Calculated properties

A (100) slab of ordered CdS0.5Se0.5 in Pmmn (9.7 Å thick film) was studied in MS-PBEl, where its WF equals 4.92 eV.
Within DFT (LDA), Mg substituting for La in LaCuO3 in R-3c (25% Mg) is found to have an electronic density of states near the Fermi level (within about 0.4 eV) of 0.303 states/eV per atom.
NbPd5Zn in P4/mmm was studied in DFT-HSE06, where its electronic density of states near the Fermi level (within about 0.4 eV) equals 0.160 states/eV per atom.
A neutral Rh-on-Pd antisite in RhPdCu6 in P4/mmm (32-atom cell) was studied in DFT-PBEsol, where its electronic density of states near the Fermi level (within about 0.4 eV) equals 0.750 states/eV per atom.
A neutral P vacancy (next to 4 Al) in ordered Ga0.2Al0.8P0.4As0.6 in Imm2 (30-atom host supercell, chemical potentials taken from the elemental phases) was studied in DFT-r2SCAN, where its defect formation energy equals 4.68 eV.
A (001) slab of potassium manganese trichloride in P2_1/m (8.0 Å thick film) was studied in DFT-r2SCAN (remark: not the ground state), where its total magnetic moment per atom equals 1.00 μB/atom.
A (100) slab of AgAlHg2Se4 in I-42m (6.0 Å thick film) was studied in rMS-RPBEl, where its ionization energy equals 5.96 eV.
Within HSE03, a neutral Sb vacancy (next to 1 Ga and 3 In) in ordered In0.75Ga0.25P0.5Sb0.5 in Pm (32 atoms per supercell) is found to have an electronic density of states near the Fermi level (within about 0.4 eV) of 0.117 states/eV per atom.
CuPd2Pt in Cmcm was studied in r2SCAN+rVV10, where its electronic density of states near the Fermi level (within about 0.2 eV) equals 1.446 states/eV per atom.
Within DFT-r2SCAN, Sb4Te3 in R-3m is found to have an E_f of -0.08 eV atom⁻¹.
Within DFT-PBEsol, Fe2MnNi3 in C2/m (remark: doubtful) is found to have an E_f of 0.02 eV atom⁻¹.
Within DFT-PBEsol, a neutral Tl vacancy (6-fold site) in Tl5Te3 in I4/mcm (32-atom cell, Tl-rich) is found to have a defect formation energy of 1.16 eV.
Within N12, a (100) slab of Ge2TaZr2 in P4/mbm (10.4 Å thick film) is found to have an electronic density of states near the Fermi level (within about 0.2 eV) of 0.883 states/eV per atom.
Se8Sn2Zr3 in C2/m was studied in DFT-PBEsol, where its lattice parameter a equals 14.40 angstrom, its lattice constant b equals 7.612 angstrom and its cell length c equals 6.684 angstrom.
Within r2SCAN+D3(BJ)-ATM, a (101) slab of AuV8 in I4/mmm (11.6 Å thick film) is found to have an electronic density of states near the Fermi level (within about 0.2 eV) of 1.160 states/eV per atom.
Measurements on PbO2 (P42/mnm) find an optical gap of 1.7 eV (β). β-plumbic oxide in P4_2/mnm was studied in HISS, where its calculated width of the largest electronic gap close to EF equals 1.234 eV and its calculated energy gap between occupied and unoccupied states equals 1.234 eV.
A neutral O vacancy in Ba3MgO in Pm-3m (40 atoms per supercell) was studied in DFT-r2SCAN, where its electronic density of states near the Fermi level (within about 0.4 eV) equals 0.956 states/eV per atom.
An As dopant on an O site in ferrous molybdate in F-43m (1 in every 16 substituted) was studied in optB88-vdW+U (remark: doubtful: the smearing may have much effect on the result), where its total spin magnetic moment of the cell equals 17.2 Bohr magnetons.
A neutral In-on-Ga antisite defect (next to 3 As and 1 Sb) in ordered In0.4Ga0.6As0.6Sb0.4 in Cm (30 atoms per supercell) was studied in DFT-HSE06, where its calculated width of the largest electronic gap close to EF equals 0.256 eV and its calculated energy gap between occupied and unoccupied states equals 0.256 eV.
Br4Cs2Mg in I4/mmm was studied in DFT-PBEsol (remark: without LO-TO splitting), where its highest phonon wavenumber at q = 0 (without LO–TO splitting) equals 227 1/cm.
Within AM05, Ba substituting for K (next to 3 Bi and 6 K) in RbK2Bi in P-6m2 (1 in 12) (remark: doubtful) is found to have a substitution energy E_sub of -0.25 eV.
CaCu4Si3 in P4/mmm was studied in r2SCAN+D3(BJ), where its electronic density of states near the Fermi level (within about 0.4 eV) equals 0.345 states/eV per atom.
Within DFT-HSE06, Al10Co2NbTi in I4/mmm (remark: doubtful: it includes the strain energy of another functional's geometry) is found to have an E_f of -0.39 eV atom⁻¹.
Neutral interstitial O in S3Se2TeZn6 in P3m1 (36 atoms per supercell) was studied in GW (G0W0@PBEsol), where its calculated width of the largest electronic gap close to EF equals 1.469 eV and its calculated energy gap between occupied and unoccupied states equals 1.469 eV.
A (001) slab of Cs2MnSnTe4 in Fddd (12.7 Å thick film) was studied in SevenNet-0 (machine-learned potential), where its surface formation energy equals 0.06 J m⁻².
Within DFT-r2SCAN, Cr12Co3Ru in Fm-3 is found to have an E_f of 0.30 eV atom⁻¹.
The (11-20) surface of ZnGa4As4S in R3m (7.9 Å film) was studied in DFT-PBEsol, where its surface formation energy equals 0.63 J m⁻².
Ga7Hf in Fm-3m was studied in DFT (LDA), where its electronic density of states near the Fermi level (within about 0.4 eV) equals 0.459 states/eV per atom.
Within DFT-HSE06, Ba2Fe3CuGa10 in Cm (remark: doubtful) is found to have a volume of 19.7 Å^3/atom.
Within DFT-HSE06, the (110) surface of Cd2ZnSSe2 in Cmc21 (12.4 Å film) is found to have a mean NN distance of 2.449 angstrom, a geometric slab thickness excluding atomic radii of 12.69 angstrom and a shortest interatomic distance of 2.354 angstrom.
Within DFT-PBEsol, a (101) slab of Co5Ga4Mn in P4/mmm (11.1 Å thick film) is found to have a surface formation energy of 2.61 J m⁻².
Within HSE03, CGaMo2 MAX phase is found to have an electronic density of states near the Fermi level (within about 0.4 eV) of 0.475 states/eV per atom.